At the DFT-HSE06 level, tetragonal Sr2MnO2Cl2 [I4/mmm] shows a largest spin moment on one atom of 4.298 μB.

According to rSCAN, delafossite AgInO2 [R-3m] (-1% uniaxial strain along [11-20]) has an energy relative to the unstrained cell of 0.765 meV/atom and a uniaxial stress, positive in tension of -1.435 GPa.

At the GW (G0W0@PBE) level, CaZnAsF [P4/nmm] shows a calculated smallest direct gap of 1.874 eV.

At the DFT-PBEsol level, rhombohedral NiCu2In4 [R-3m] (in the NiAu2In4 lattice) (remark: without LO-TO splitting) shows a top optical phonon of 194 cm-1.

According to SevenNet-l3i5 (machine-learned potential), MgSiSb2 [I-42d] has a highest zone-centre vibration of the computed cell of 297.8 cm⁻¹.

According to MACE-MPA-0 (machine-learned potential), CaIrCuZn [R3m] has a lowest optical phonon at the zone centre (negative if imaginary) of 70.07 cm⁻¹.

At the DFT-PBEsol level, hexagonal AgAuAl2O4 [P-6m2] shows a hole mass (harmonic mean over directions) of 0.434 m_e, a shear modulus (Hill average) of 69.31 GPa, a Young's modulus (Hill average) of 184.5 GPa, an elastic constant C11 of 309.9 GPa and an elastic constant C12 of 93.14 GPa.

At the DFT-r2SCAN level, tetragonal LaFe2In2B [P4/mmm] shows a density of 7.923 g/cm³, a mean distance to the nearest neighbour of 2.397 Å, a lattice constant a of 4.109 Å, a lattice constant c of 6.096 Å and a mean distance from the Fe site to its 2 nearest neighbours of 2.055 Å.

According to r2SCAN+rVV10+SOC, ZrW3S7Se [P3m1] has a volume of 19.3 Å³/atom.

According to DFT-PBEsol, cubic AuSnBi [F-43m] has a bulk modulus of 76 GPa.

At the MACE-MPA-0 (machine-learned potential) level, tetragonal CsK2AsO4 [I-42m] shows an energy of formation of -1.81 eV/atom.

According to SevenNet-0 (machine-learned potential), tetragonal Hf2Zr2C [P4/mmm] has an energy of formation of -0.39 eV/atom.